First-principles data

PET-MAD, anharmonic (SCPH), static frequency at 300 K, on a structure that the potential relaxed and DFT didn't run on Ti4Co7Si6 [Im-3m], temperature: 300 finished: static frequency of the lowest optical mode at Γ at 300 K by SCPH in a learned potential = 72 cm⁻¹
PET-OMAD, anharmonic (SCPH), static frequency at 300 K, on a structure that the potential relaxed and DFT didn't run on Y3Cu2Ga9 [Immm], temperature: 300 finished: static frequency of the lowest optical mode at Γ at 300 K by SCPH in a learned potential = 58 cm⁻¹
PET-MAD, anharmonic (SCPH), static frequency at 300 K, on a structure that the potential relaxed and DFT didn't run on Ag3PSe4 [Pmn21], temperature: 300 finished: static frequency of the lowest optical mode at Γ at 300 K by SCPH in a learned potential = 19 cm⁻¹